- antifluorite Na2S: GGA-PBEsol isotropic shear modulus 18.4 GPa, isotropic Young's modulus 45.7 GPa, isotropic Poisson's ratio 0.241, elastic constant C11 55.4 GPa, elastic constant C12 16.4 GPa, elastic constant C13 16.4 GPa [observed: C11 = 81.4 GPa (antifluorite), C12 = 33.4 GPa (antifluorite)]